First-principles data

We ran DFT (r2SCAN) on YFe6Co6 in Immm and found that its NN Co–Co separation is 2.35 angstrom, its NN Fe–Fe separation is 2.36 angstrom, its dNN(Fe–Co) is 2.41 angstrom and its dNN(Y–Fe) is 2.99 angstrom.

We ran DFT (r2SCAN) on Pd2AuBi2 in Immm and found that its dNN(Pd–Au) is 2.73 angstrom and its dNN(Pd–Bi) is 2.95 angstrom.

When Au8GaAl2 in C2/m is calculated with DFT (r2SCAN), the dNN(Au–Ga) is 2.56 angstrom and the dNN(Au–Al) is 2.57 angstrom.

When Lu4C7 in P2_1/c is calculated with DFT (r2SCAN), the NN C–C separation is 1.32 angstrom and the dNN(Lu–C) is 2.36 angstrom.

We ran r2SCAN+rVV10 on C10H7F3N2O2S in P-1 and found that its dNN(C–H) is 1.08 angstrom, its dNN(C–F) is 1.33 angstrom, its dNN(C–N) is 1.33 angstrom, its NN C–C separation is 1.36 angstrom, its NN N–N separation is 1.40 angstrom and its dNN(O–S) is 1.44 angstrom.

When WMo in P4/nmm is calculated with DFT (r2SCAN), the NN Mo–Mo separation is 2.73 angstrom and the dNN(W–Mo) is 2.73 angstrom.

When Ti2CuZn in P4/mmm is calculated with DFT (r2SCAN), the dNN(Ti–Cu) is 2.64 angstrom and the dNN(Ti–Zn) is 2.74 angstrom.

When HfIrGa in Pnma is calculated with DFT (r2SCAN), the dNN(Ir–Ga) is 2.52 angstrom and the dNN(Hf–Ir) is 2.64 angstrom.

When K3O(NO2) in I4cm is calculated with DFT (r2SCAN), the dNN(N–O) is 1.27 angstrom and the dNN(K–O) is 2.55 angstrom.

We ran DFT (r2SCAN) on CaZnGa in C2/m and found that its dNN(Zn–Ga) is 2.59 angstrom and its dNN(Ca–Zn) is 3.07 angstrom.

When MgHfNiPt in F-43m is calculated with DFT (r2SCAN), the dNN(Hf–Pt) is 2.74 angstrom and the dNN(Mg–Ni) is 2.74 angstrom.

We ran DFT (r2SCAN) on LaPt2Zn3 in C2/m and found that its dNN(Pt–Zn) is 2.52 angstrom and its dNN(La–Pt) is 3.10 angstrom.

When Y3ScPd4 in Pmmm is calculated with DFT (r2SCAN), the dNN(Sc–Pd) is 2.84 angstrom and the dNN(Y–Pd) is 2.95 angstrom.

When C27H28AsI2PPd in P1 is calculated with r2SCAN+rVV10, the dNN(C–H) is 1.08 angstrom, the NN C–C separation is 1.35 angstrom, the dNN(C–P) is 1.82 angstrom, the dNN(C–As) is 1.92 angstrom, the dNN(Pd–P) is 2.29 angstrom and the dNN(Pd–I) is 2.66 angstrom.

We ran r2SCAN+U on KNaMn2F6 in Cm and found that its dNN(Mn–F) is 2.10 angstrom, its dNN(Na–F) is 2.36 angstrom and its dNN(K–F) is 2.55 angstrom.

We ran DFT (r2SCAN) on Pd7InBi2As2 in C2/m and found that its dNN(Pd–As) is 2.46 angstrom, its dNN(Pd–Bi) is 2.83 angstrom and its dNN(Pd–In) is 2.84 angstrom.

When RbRhUSe3 in Cmcm is calculated with r2SCAN+rVV10, the dNN(Rh–Se) is 2.44 angstrom, the dNN(U–Se) is 2.81 angstrom and the dNN(Rb–Se) is 3.40 angstrom.

When SrSe3 in Aea2 is calculated with r2SCAN+rVV10, the NN Se–Se separation is 2.37 angstrom and the dNN(Sr–Se) is 3.13 angstrom.

When Zr3Fe8Al in R3m is calculated with DFT (r2SCAN), the NN Fe–Fe separation is 2.44 angstrom, the dNN(Zr–Fe) is 2.83 angstrom and the dNN(Fe–Al) is 2.85 angstrom.

We ran DFT (r2SCAN) on Mg2PdO4 in Imma and found that its dNN(Mg–O) is 1.93 angstrom and its dNN(Pd–O) is 2.01 angstrom.

When AgCuSnF6 in P-31c is calculated with DFT (r2SCAN), the dNN(Sn–F) is 1.99 angstrom, the dNN(Cu–F) is 2.22 angstrom and the dNN(Ag–F) is 2.47 angstrom.

When Pt5Cu7 in P2 is calculated with DFT (r2SCAN), the dNN(Pt–Cu) is 2.57 angstrom and the NN Cu–Cu separation is 2.63 angstrom.

When AgNi(CO3)2 in C2/c is calculated with r2SCAN+U, the dNN(C–O) is 1.28 angstrom, the dNN(Ni–O) is 2.09 angstrom and the dNN(Ag–O) is 2.11 angstrom.

We ran DFT (r2SCAN) on YbAgF4 in I4/mcm and found that its dNN(Yb–F) is 2.25 angstrom and its dNN(Ag–F) is 2.36 angstrom.

When Ca4Au10In3 in Cmce is calculated with DFT (r2SCAN), the NN Au–Au separation is 2.80 angstrom, the dNN(Au–In) is 2.83 angstrom and the dNN(Ca–Au) is 2.90 angstrom.

We ran DFT (r2SCAN) on La2GaAl7 in P4mm and found that its dNN(Ga–Al) is 2.53 angstrom, its NN Al–Al separation is 2.57 angstrom and its dNN(La–Al) is 3.31 angstrom.

We ran r2SCAN+rVV10 on Tl2InSe3 in C2/c and found that its dNN(In–Se) is 2.68 angstrom and its dNN(Tl–Se) is 2.98 angstrom.

When AcVO3 in Imma is calculated with r2SCAN+U, the dNN(V–O) is 2.00 angstrom and the dNN(Ac–O) is 2.53 angstrom.

We ran DFT (r2SCAN) on Th in Im-3m and found that its NN Th–Th separation is 3.48 angstrom.

We ran DFT (r2SCAN) on V4Fe5Al in P4/mmm and found that its dNN(V–Fe) is 2.44 angstrom and its dNN(Fe–Al) is 2.55 angstrom.

When C15 PrFe2 in Fd-3m is calculated with DFT (r2SCAN), the NN Fe–Fe separation is 2.67 angstrom and the dNN(Pr–Fe) is 3.13 angstrom.

We ran DFT (r2SCAN) on Cr2NiIr in P4/mmm and found that its NN Cr–Cr separation is 2.61 angstrom and its dNN(Ni–Ir) is 2.61 angstrom.